DFT results

We ran r2SCAN+D3(BJ) on Zr3TiSeTe7 (P3m1, trigonal) (remark: doubtful: the k-mesh, or the interpolation on it, may be too coarse) and found that its near-Fermi-level density of states (DOS, window half-width ≈ 0.4 eV) is 0.372 states/eV per atom.
When the point defect Ge_N in Na5MoNO4 (Cmcm, orthorhombic) (1 in every 4 substituted) is calculated with HSE06 (remark: doubtful: the run may have ended in a false, metastable or unconverged electronic or spin state), the calculated widest band gap in the vicinity of the Fermi level is 1.319 eV and the calculated highest occupied to lowest unoccupied eigenvalue gap is 0.000 eV.
We ran HSE06 on the point defect Pb_Zr in Hf2ZrTiN4 (P4/mmm, tetragonal) (1 in every 4 substituted) and found that its substitution energy E_sub is 8.4 eV.
When the (11-20) Cs2LiCrBr6 surface (P-3m1, trigonal) (film thickness 11.2 Å) is calculated with vdW-DF2 (remark: doubtful: it includes the strain energy of another functional's geometry), the γ_surf is 0.3 J/m2.
We ran HSE06 on Au3Ge2 (P-1, triclinic) and found that its calculated bandgap is 0.0 eV.
When Co substituting for Ru in RuTlF6 (R-3) (1 in 4) is calculated with MS0, the total magnetic moment per cell is 11 μ_B and the largest atomic spin magnetic moment is 2.147 μ_B.
When the neutral point defect Va_P in CrVO4-type PVO4 (Cmcm, orthorhombic) (supercell size: 36 atoms) is calculated with HSEsol (remark: not the ground state; doubtful), the calculated widest band gap in the vicinity of the Fermi level is 1.380 eV.
When a neutral Ta-on-Ti antisite (site 2 of 3) in Ti3Ta2NbRu6 (I4mm) (24-atom cell, from the pure elements) is calculated with MACE-MPA-0 (machine-learned potential), the defect formation energy is 1.1 eV.
We ran LDA on CaPdSn2 (Cmcm, orthorhombic) (remark: doubtful: it includes the strain energy of another functional's geometry) and found that its formation energy from the elements is -0.7 eV atom⁻¹.
When the (001) bct tin surface (I4/mmm, tetragonal) (film thickness 11.8 Å) is calculated with HSE06, the work function is 4.2 eV. In experiments on Sn (β (white tin), I41/amd), the work function is 4.3 eV (photoelectric).
We ran SevenNet-l3i5 (machine-learned potential) on the point defect Pb_Hg in stannite Cu2HgGeS4 (1 in every 4 substituted) and found that its substitution energy E_sub is -0.2 eV.
When the (010) BeGeN2 surface (Pna2_1, orthorhombic) (film thickness 11.8 Å) is calculated with HSE06, the EA is 2.8 eV.